formula  system  functional  remark  result
Al(CH3)Br* → Al(CH3)* + Br* step on the Al-terminated γ-TiAl(110) slab  -  r2SCAN+rVV10//rev-vdW-DF2  this method puts whole depositions too far uphill; the slab's lower magnetic state isn't used  ΔE_rxn (species adsorbed separately) 0.08 eV
gas-phase reaction SiPh(OMe)3 → Si(OMe)3 + Ph  -  ωB97M-V//PBE0-D3(BJ) in PySCF  not checked against measurements  bond dissociation enthalpy at 298 K 457.8 kJ/mol
Ti on Mo's site beside an adatom of H in free-standing monolayer 2H-MoTe2  -  HSE  the same atoms are lower as another defect; such sites, shapes and spins missed their lab check  nearest-neighbor H–Ti distance in charge state -1 1.84 Å; net atomic charge of H from Bader analysis, charge state -1 -0.25 e
low quartz (O2Si)  complex formed by a P atom occupying a Si lattice site and a P atom occupying a Si lattice site (PSi–PSi), charge +1, spin 1/2, about C1 symmetry, nucleus: P with 4 O at 1.50 to 1.55 Å, part of the defect, 3.19 Å from the atom with the most spin  DD-PBE0 on HSE06 geometries  this charge is never the stable one; the isotropic part lacks core polarization  isotropic component of the phosphorus-31 hyperfine tensor 27.0 MHz; b(³¹P) (A∥ = a + 2b) 7.59 MHz